Calculated properties

substitutional Sc at the Ta site 3.3 Å below the Si-terminated TaSi$_2$(10$\bar{1}$2) surface by rev-vdW-DF2 (remark: this method missed its lab check on pure metals) -> E$_{sub}$ (Sc replacing Ta, solid Sc and Ta as references) 0.19 eV, segregation energy relative to the equivalent site 4.2 Å below the surface (negative if this site is favored) -0.13 eV
3C-SiC (F$\bar{4}$3m, No. 216), N–vacancy defect pair (NC–VSi), minimum-energy configuration at every charge state by r2SCAN meta-GGA (remark: the spin is unsure; not checked against measurements) -> algebraically smallest eigenvalue of P$_{ij}$, the elastic dipole tensor, in the +1 charge state with E$_F$ at the valence-band edge (positive if the crystal expands) -4.6 eV, intermediate principal component of the defect elastic dipole in charge state +1, Fermi energy at the valence-band maximum, positive for a defect that expands the host -2.2 eV, highest principal component of the elastic dipole tensor, P$_{max}$ (charge state +1, Fermi level at the valence band maximum, positive for expansion of the host) 8.7 eV
bare silicon (100) with p(2×2) dimer buckling, one impact of a neutral 25 eV Br atom, normal incidence, impact line 1.79 Å from a top Si atom and 0.84 Å from another Si atom 1.4 Å below the top, slab at 0 K, at peak force on the projectile by r²SCAN molecular dynamics (remark: one trajectory, not a mean) -> projectile force F$_{proj}$ 14.9 eV/Å, d(projectile–nearest Si) 1.87 Å, depth of the projectile relative to the highest host atom (positive below, negative above) -0.54 Å, projectile kinetic energy 21.76 eV
reactant complex of the gas-phase ligand exchange Sc(MeCp)3 + AlCl3 → Sc(MeCp)2Cl + Al(MeCp)Cl2, calculated as a singlet by r²SCAN-D4//ωB97X-D3(BJ) (remark: not checked against measurements) -> H(298 K) − ΣH(free reactants, 298 K) -126.4 kJ mol⁻¹
Al1 N1, K incorporated on the Al sublattice (KAl), total magnetic moment 0 μB for q = 0 and 1 μB for q = -1 by r2SCAN meta-GGA (remark: the spin is unsure; may be a broken-symmetry spin state; such energies were too low in their lab check) -> classical (Franck-Condon) emission energy for radiative electron capture at charge 0 3.19 eV, E$_{abs}$ for electron photoemission to the conduction band from q = -1 (vertical) 4.27 eV, vertical emission energy for recombination of a valence band hole with the defect in charge state -1 0.63 eV, E$_{opt}$ (vertical), hole photoionization to the valence band from charge 0 1.72 eV
hydroxylated α-Al2O3(0001), with 15.3 bridging OH per nm², reaction O-H* + (O)2SiH2* → (O)3SiH* + H2 (later ligand exchange; following O-H* + SiH2Cl2 → O-SiH2Cl* + HCl and then O-H* + O-SiH2Cl* → (O)2SiH2* + HCl; the grafted Si is bonded to two O of the surface), 1.37 nm² cell by transition-state theory on RPBE//r²SCAN+rVV10 (remark: r2SCAN+rVV10 missed its lab check on barriers) -> common logarithm of the barrier-crossing rate coefficient in s⁻¹ at 100 °C -3.6, common logarithm of the barrier-crossing rate coefficient in s⁻¹ at 200 °C -0.2, common logarithm of the barrier-crossing rate coefficient in s⁻¹ at 300 °C 2.1, common logarithm of the barrier-crossing rate coefficient in s⁻¹ at 400 °C 3.6
Ge, Ga–Si defect pair (GaGe–SiGe), at the measured lattice, charge -1, C3v symmetry, local vibrational mode: the 2nd highest of 2, 2-fold degenerate by r2SCAN meta-GGA -> harm. freq. 380 cm^-1, harmonic mode frequency ω (64-site supercell, Brillouin zone sampled at one point) 385 cm^-1, harmonic frequency with the defect's ²⁸Si replaced by ³⁰Si 370 cm^-1
gas-phase dissociative ionization e⁻ + LaCl3(NHMe2) → LaCl3⁺ + HNMe2 + 2 e⁻ by CCSD(T)//ωB97X-D3(BJ) (remark: not checked against measurements) -> thermochemical reaction threshold ΔE(0 K) 11.68 eV
reconstructed hydroxylated tetragonal SrTiO$_3$(001), SrO-terminated, with OH bridging two Sr and lattice OH, after adsorbing 3.3 HF per nm², removal of one surface atom as H2O(g), periodic surface cell, 1.21 nm² in area by r²SCAN+rVV10 (remark: not checked against measurements; an upper bound) -> ΔE$_{removal}$ at the most favorable site found, with any ligands drawn from the surface 1.15 eV
gas-phase protolysis Rh(EtCp)(chd) + N2H4 → Rh(NH2NH)(chd) + EtCpH, EtCpH: 1-ethylcyclopentadiene, chd: 1,3-cyclohexadiene by PW6B95-D3(BJ)//ωB97X-D3(BJ) (remark: the same calculation in ωB97M-V missed its lab check on transition metals' reaction enthalpies) -> molar reaction enthalpy Δ$_r$H at T = 298 K 149.1 kJ mol⁻¹
Ga1 N1, Al–B defect pair (AlGa–BGa), charge +1, spin 1/2, about Cs symmetry, nucleus: Al with 4 N at 1.88 to 1.89 Å, part of the defect, 1.89 Å from the atom with the most spin by DD-PBE0 on HSE06 geometries (remark: the isotropic part lacks core polarization) -> isotropic ²⁷Al HFCC -27.6 MHz, b(²⁷Al) = (A$_∥$ − A$_{iso}$)/2 1.11 MHz
Pb-doped β-Ga$_2$O$_3$ (C2/m, 1.67% of Ga sites substituted, 6.3×10²⁰ cm⁻³), neutral dopants in a periodic supercell, site with 6 O neighbours, lattice fixed at the undoped host's r2SCAN values, site symmetry m by r2SCAN meta-GGA (remark: not checked against measurements; another form is close in energy, and other methods may prefer it) -> average Pb nearest-neighbor distance 2.269 Å, distance from Pb to its closest neighboring atom 2.193 Å, longest Pb nearest-neighbor bond length 2.349 Å, displacement Δr of Pb relative to the host lattice site 0.19 Å, net magnetic moment per dopant 1 μ_B, average nearest-neighbor distance of the replaced atom in the undoped crystal 1.998 Å